First-principles data

CH3C on CoAl(110) with mixed Al/Co termination (surface cell area 0.91 nm²) was studied in RPBE//rev-vdW-DF2 (remark: not checked against measurements; the program warned about an electronic state), where its mean reaction energy per adsorbate for forming the adlayer from CH4(g) and H2(g), at 5.5 nm⁻² equals 2.04 eV, its mean reaction energy per adsorbate for forming the adlayer from CH4(g) and H2(g), at 6.6 nm⁻² equals 2.19 eV, its mean reaction energy per adsorbate for forming the adlayer from CH4(g) and H2(g), at 7.7 nm⁻² equals 2.41 eV and its mean reaction energy per adsorbate for forming the adlayer from CH4(g) and H2(g), at 8.8 nm⁻² equals 2.60 eV. The reaction O-H* + SiMe3(NMe2) → O-SiMe3* + HNMe2 (SiMe3(NMe2) = (dimethylamino)trimethylsilane) on SiOCH, modeled as methylated amorphous SiO2 with 2.8 Si-CH3 and 1.4 OH per nm² (1.45 nm² supercell) was studied in HSE06-D3(BJ)//r²SCAN+rVV10 (remark: r2SCAN+rVV10 missed its lab check on barriers; one patch of a glass that a learned potential made; the slab may have a lower form), where its ΔE‡ (from the adsorbed state) equals 0.58 eV and its ΔE‡ relative to the separated reactants equals -0.30 eV. the gas-phase reaction WI5 → WI4 + I was studied in CCSD(T)//PBE0-D3(BJ), where its bond strength as the dissociation enthalpy at T = 298 K equals 118.7 kJ/mol. Within r²SCAN+rVV10, polar orthorhombic (Pca2_1) ZrO2, Gd on 6.25% of cation sites, Si on 3.12% of cation sites, compensating O vacancies on 1.56% of O sites (no applied stress, random alloy modelled by one Zr29Gd2SiO63 SQS, single-domain, axis convention: 1 the longest axis, 3 parallel to P on the fluorite-referenced branch) is found to have an elastic stiffness coefficient C33, clamped-ion contribution of 425 GPa. Within DFT-r2SCAN, a Ga atom (bonded to 5 O; 2.83 Å from the defect) at an O vacancy holding one H (charge -1; as H on metal; the missing O was bonded to 3 Ga; nearest metals Ga at 1.8 Å, Ga at 2.2 Å, Ga at 2.4 Å, Ga at 2.8 Å and Zn at 3.2 Å) in amorphous 1:4:1 indium-gallium-zinc oxide (remark: not checked against measurements; a learned potential made the glass; it may ionize in a larger cell; metals trap two of the electrons, and in HSE06 such forms are almost never as stable as charge +1; without the cell's charged background, about 0.2 eV higher per unit of positive charge; with the core hole its sign may differ) is found to have a Ga 1s binding energy shift in the initial-state approximation, relative to the Ga mean in the pristine film of 0.01 eV and a Ga 1s BE shift (initial state only, same atom, defective minus pristine) of -0.16 eV. Al_Ga in free-standing monolayer GaS was studied in r²SCAN+rVV10 (remark: such values missed their lab check), where its donor level (1+/0) above Ev equals -0.35 eV, its donor level (1+/0) below Ec equals 3.15 eV and its vacuum-aligned ε(+1/0) equals -6.84 eV. Within r²SCAN+rVV10, the reaction MoF6 → MoF5* + F* (dissociative adsorption) on bare Mo(110) facet (1.12 nm² surface cell) (remark: not checked against measurements; a structure isn't fully relaxed; other bonds change too) is found to have an overall reaction energy, from the separated reactants to the product of -5.63 eV. An O atom (bonded to 1 Ga and 2 Zn; 3.90 Å from the defect) at an O vacancy (charge +2; the missing O was bonded to 1 In and 3 Zn; nearest metals In at 2.2 Å, Zn at 2.3 Å, Zn at 2.4 Å, Zn at 2.5 Å and Ga at 3.6 Å) in amorphous InGaZnO4 of low density (5.24 g/cm³) was studied in DFT-r2SCAN (remark: such values missed their lab check; a learned potential made the glass; includes a lasting rearrangement of the glass), where its C_Q(¹⁷O) equals 4.43 MHz and its asymmetry parameter of the nuclear quadrupole interaction equals 0.53. the aqueous cleavage of the Si-N bond of Si(NHSiH3)2F-NHSiH3 (a cluster model of silicon nitride) by NH2OH (by its O) (1 M etchant, 3 more waters treated explicitly, associative channel) was studied in ωB97M-V/SMD//B3LYP-D4 (remark: this method missed its lab check; ωB97M-V's Si-N barriers are far below those from measured etch rates), where its activation free energy at 25 °C (largest rise from the reactants or any earlier minimum) equals 69.9 kJ/mol, its common logarithm of the transition-state theory (TST) rate per bond per second in 1 molar etchant at 25 °C equals 0.5 and its log10 k_Eyring (second order, per bond, k in L mol⁻¹ s⁻¹, dilute limit, 25 °C) equals 0.5. the gas-phase dissociative electron attachment e⁻ + PFBr → PBr + F⁻ was studied in ωB97M-V//ωB97X-D3(BJ) (remark: not checked against measurements), where its thermochemical threshold at 0 K equals 1.53 eV. Within r²SCAN+rVV10, F2 adsorbed on F-terminated Si(100)-(2×1) with one F per dimer atom (molecularly adsorbed at 0.85 per nm²) (remark: at best metastable, as a reacted form is lower in r2SCAN+rVV10) is found to have a total Bader charge summed over the adsorbate atoms, net of nuclear charge of -0.07 e and an adsorption-induced vacuum level shift of -0.04 eV. neutral loss of OH on electron ionization of gaseous InH(OH) (products: InH⁺ + OH + 2 e⁻) was studied in B2GP-PLYP-D3(BJ)//ωB97X-D3(BJ) (remark: not checked against measurements), where its thermochemical threshold at 0 K equals 10.35 eV. Within PBEsol on r²SCAN+rVV10 geometries, Nd in place of Hf at the 180° domain wall on (010) in polar orthorhombic (Pca21) Hf0.5Zr0.5O2 (with the tetragonal pattern reversed and the polar layers in register, which is locally Pbca, cations ordered in planes that alternate along c, charge -1, defect at (0, 0, 0) of the non-polar parent's cell, one defect per 53 Å² of wall) (remark: not checked against measurements; uncorrected for its images' field, which can attract the wall) is found to have a domain-wall binding energy of the defect (positive = bound) of 0.061 eV and a magnitude of ΔE between the domains on either side of the wall of 0.000 eV. A Zn atom (neighbours O at 1.93, 1.99, 2.01, 2.15 and 2.17 Å; nearest metal Zn at 2.76 Å; 2.98 Å from the defect) at an O vacancy holding one H (charge 0; as H on metal; the missing O was bonded to 3 Ga; nearest metals Ga at 1.8 Å, Ga at 1.9 Å, Ga at 2.3 Å, Zn at 3.1 Å and Zn at 3.2 Å) in amorphous Ga-Zn mixed oxide with a molar Ga-to-Zn ratio of 1:1 was studied in LAK on r²SCAN geometries (remark: a learned potential made the glass; this form is never the stable one in HSE06), where its s-projected atomic spin population (PAW sphere) equals 0.003 electrons, its p contribution to the atom's net spin in its projector augmented-wave (PAW) sphere equals 0.003 electrons and its d-orbital spin population in the atom's PAW sphere equals 0.003 electrons. Within PBEsol ΔSCF on r²SCAN+rVV10 geometries, a surface Ge atom (bonded to H and 2 Ge, and to Hf of the adsorbate; 0.2 Å above the adsorbate-free surface's top heavy atom) beside reacted Hf(OMe)4 (inserted into a surface Ge-Si bond) on Si0.5Ge0.5(100)-(2×1), with one H on each dimer atom (coverage 0.82 per nm²) (remark: its lab check passed, but had no case like this; one random arrangement of the alloy; a 3p hole stands in for the 3d one; other products may be lower) is found to have a Ge 3d5/2 binding energy (referenced to the vacuum level of the adsorbate-free surface, calibrated to one measured line) of 33.31 eV and a Ge 3d5/2 binding energy shift relative to the substrate peak of -0.37 eV. Within DFT-HSE06, an O vacancy with added H near the interface of amorphous Al2O3 on amorphous InGaZnO4 (0.6 Å into the amorphous Al2O3 from interface 1) (remark: one site in one model; a lower structure may be missing; the passivant doesn't stay bonded at the defect; its depth differs with its charge; not checked against measurements) is found to have a binding energy Eb referenced to an isolated H atom, positive for a bound state, for the Fermi level at the valence band maximum of amorphous InGaZnO4 of 5.34 eV, an Eb(H) at EF = midgap of a-InGaZnO4 (vs. free H atom, Eb > 0 means bound) of 4.03 eV and a binding energy of H relative to a free H atom (positive if bound), Fermi level at the CBM of amorphous InGaZnO4 of 2.72 eV. Within ωB97M-V/SMD//B3LYP-D4, the intermediate in the aqueous cleavage of the Si-O bond of Si(NH2)2(OH)-OSiH3 (a cluster model of silicon oxynitride) by OH⁻ (3 further explicit waters, etchant at 1 mol/L, associative path; at this point: adduct) is found to have a Wiberg bond index (WBI) for the Si-O bond to the departing group of 0.48, an intrinsic atomic orbital (IAO) charge on the Si center of 1.78 e and an intrinsic atomic orbital (IAO) charge of the departing oxygen of -1.02 e. the gas-phase reaction Zr(OEt)4 + H2S → Zr(OEt)3(SH) + EtOH was studied in transition-state theory on CCSD(T)//PBE0-D3(BJ) (remark: not checked against measurements; the saddle lies below the separated products; the barrier from the reactants' complex may be much higher), where its log10 of the reaction frequency per molecule (s⁻¹) in 100 Pa of co-reactant at 200 °C equals 0.5, its log10 of the reaction frequency per molecule (s⁻¹) in 100 Pa of co-reactant at 300 °C equals 0.8 and its log10 of the reaction frequency per molecule (s⁻¹) in 100 Pa of co-reactant at 400 °C equals 1.0. the gas-phase dissociative ionization e⁻ + AlMe3(NMe3) → AlMe2(NMe3)⁺ + CH3 + 2 e⁻ was studied in PBE0-D3(BJ)//ωB97X-D3(BJ) (remark: not checked against measurements), where its thermochemical threshold at 0 K equals 8.23 eV. Within r²SCAN+rVV10, the reaction Si-N + HBr → Si-Br + H-N of one molecule with one Si-N bond in amorphous phase of Si2N2O (one 1.72 Å bond picked for low TS energy and forming Si–N–Si angles of 87° and 122°, with 1 O and 3 N on the attacked Si and 3 Si on the leaving N) (remark: barely checked against measurements; a learned potential made the glass; probably about 0.2 eV too low, to judge by coupled cluster on molecules; the highest of 2 saddles; the attacked bond doesn't fully break) is found to have an energy of the transition state with respect to the separated reactants (free molecule and glass) of 0.63 eV and a barrier height from the molecule's lowest-energy configuration adjacent to the bond of 0.21 eV. The adsorbed product of the step O-Hf(NEtMe)3* + H2O → O-Hf(NEtMe)2(OH)* + HNEtMe (earlier: Hf(NEtMe)4 binds at O-H and loses NEtMe as HNEtMe) on hydroxyl-covered monoclinic HfO2(-111) with OH densities of 2.3 nm⁻² (terminal) and 2.3 nm⁻² (bridging) (θ = 0.76 nm⁻²) was studied in r²SCAN on r²SCAN+rVV10 geometries (remark: the product may have lower forms), where its ΔE_vac relative to the adsorbate-free surface equals -0.60 eV. a regular Al-O bond near the interface of Al2O3 on Al0.25Ga0.75N(0001) (1.6 Å into the amorphous Al2O3 from interface 1, the Ga face, (0001), of Al0.25Ga0.75N against Al2O3, total charge 0, reaction: among the atoms of Al-O + H2O, a step that breaks Ga-O, O-Al, O-Al, Al-O and O-H and forms Ga-O, Al-O, O-H, O-Al, Al-O, Al-O and Al-O) was studied in RPBE (remark: one path at one site in one model; a more direct path may be much lower; more than one step, with one saddle converged; not checked against measurements), where its energy at the top of the minimum-energy path relative to the unreacted neutral site and isolated H2O equals 3.07 eV. Within DFT-r2SCAN, an O atom (bonded to 2 Ga and 2 Zn; to 2 Ga and 1 Zn without the defect; 2.93 Å from the defect) at an O vacancy (charge 0; the missing O was bonded to 1 In, 1 Ga and 1 Zn; nearest metals Ga at 1.4 Å, Zn at 1.5 Å, In at 2.8 Å, Ga at 3.3 Å and Zn at 3.5 Å) in amorphous 1:1:4 indium-gallium-zinc oxide (remark: such values missed their lab check; a learned potential made the glass) is found to have a C_Q(¹⁷O) of 3.28 MHz and an asymmetry parameter of the nuclear quadrupole interaction of 0.72. the gas-phase ion-pair formation e⁻ + BeBr → Be⁺ + Br⁻ + e⁻ was studied in PBE0-D3(BJ)//ωB97X-D3(BJ) (remark: not checked against measurements), where its thermochemical threshold at 0 K equals 9.14 eV.